When a missing sulfur atom in orthorhombic Cu₂ZnSiS₄ (Pmn2₁) (4b position, fractional coordinates 0.24, 0.83, 0.87) is calculated with DD-RSH-CAM (remark: further charges may be stable), the (2+/0) defect level above the top of the valence band is 0.67 eV, the (2+/0) defect level below the bottom of the conduction band is 2.63 eV, the (0/−) defect level above the top of the valence band is 2.14 eV, the (0/−) defect level below the bottom of the conduction band is 1.16 eV, the (−/2−) defect level above the top of the valence band is 2.60 eV and the (−/2−) defect level below the bottom of the conduction band is 0.69 eV.

We ran r²SCAN with HSE06 band edges on Zn vacancy in LiNbO3-type ZnSnO3 (R3c) (in the growth that favours it most) (remark: further charges may be stable) and found that its defect formation enthalpy with the Fermi energy at midgap is 3.71 eV.

When a carbon substitutional on oxygen neighboring hydrogen in an interstitial position in β-Ga₂O₃ (C2/m) is calculated with DFT-r2SCAN (remark: C_O–H_i(+5) may not be converged; the host may rearrange around C_O–H_i(+5)), the E_bind for C_{O}⁴⁺ + Hᵢ⁺ → (C_{O}–Hᵢ)⁵⁺ (energy released on pairing) is -1.28 eV.

We ran DFT-r2SCAN on a monoclinic Y₆PtSe₅(10-1) slab (C2/m) (outermost layer Y, subsurface Y₄PtSe₅) and found that its Y surface-atom displacement along the outward normal, referenced to the slab center is -0.35 Å.

When an orthorhombic Mg₆GaGe₂(013) slab (Immm) (outermost layer 3 Mg, subsurface GaGe₂) is calculated with DFT-r2SCAN, the electron work function is 3.65 eV.

When interstitial O in Ca2Al2O5 (Fmmm) is calculated with r²SCAN with HSE06 band edges (remark: further charges may be stable), the E_ZPL (electron capture, initial charge -1) is 2.87 eV and the Franck-Condon shift dFC for capture of an electron by a center of charge -1 is 2.18 eV.

When an orthorhombic Cd₄OS₃(100) slab (Pmn2₁) (outermost layer Cd₂OS, subsurface Cd, from the bulk band edges) is calculated with DFT-HSE06, the VBM depth below vacuum is 6.32 eV.

We ran DFT-HSE06 on a fluorine substitutional on oxygen neighboring hydrogen in an interstitial position in rhombohedral LaAlO₃ (R-3c) and found that its spin magnetic moment in the +2 charge state is 0 Bohr magnetons and its spin magnetic moment in the 0 charge state is 0 Bohr magnetons.